First-principles data

[evGW0@r2SCAN] monoclinic HgTeSe2 (space group C2/m), 2D sheet, 2-layer slab: calculated energy band gap = 1.92 eV
[r2SCAN+SOC] monoclinic AlCu2Zr5 (space group C2/m): DOS within ~0.4 eV of EF = 0.819 states/eV per atom
[PBEsol] monoclinic LuY7AsP3Te4 (space group C2/m), dopants far apart: DOS within ~0.4 eV of EF = 0.345 states/eV per atom
[r2SCAN] Pd2CrO6, neutral chromium-on-palladium antisite defect in a sheet, cell size N_atoms = 27: thickness d from the bottommost to the topmost atom = 1.963 Å, avg. 1NN radial relaxation around the defect (+ outward, − inward) = -0.076 Å, maximum change in position of a host atom = 0.115 Å
[HSE06] hexagonal GaTi3N2 (space group P6_3/mmc), carbon-on-nitrogen substitution, 1 in every 16 substituted: energy of substitution = 1.29 eV
[PET-OMat-S (machine-learned potential)] monoclinic RuNi3W (space group Cm): cell volume per atom = 12.4 Å^3/atom
[PBEsol+SOC] tetragonal MoTaN (space group P4/nmm): DOS within ~0.4 eV of EF = 0.280 states/eV per atom
[PBEsol] rhombohedral Ni3Ge2 (space group R-3m): C33 = 260.4 GPa, C44 = 65.12 GPa, Voigt-Reuss-Hill Poisson ratio ν_VRH = 0.304, longitudinal acoustic velocity (polycrystalline average) = 5.633 km s⁻¹, polycrystalline shear wave velocity = 2.989 km s⁻¹, Debye temperature derived from elastic moduli = 424.8 K
[r2SCAN] tetragonal AlZnCa4(110) surface (space group P4/mmm), t_film = 10.4 Å: surface energy γ = 0.63 J/m²
[PBEsol] tetragonal Ni2PdFe2Mn (space group P4/mmm) (remark: without LO-TO splitting): ω_max(Γ) = 280 1/cm
[HSE06] cubic SnPdNiHf (space group F-43m): calculated energy band gap = 0.00 eV
[MACE-MPA-0 (machine-learned potential)] orthorhombic In2AuYb(001) surface (space group Cmcm), t_film = 11.3 Å: surface energy γ = 0.81 J/m²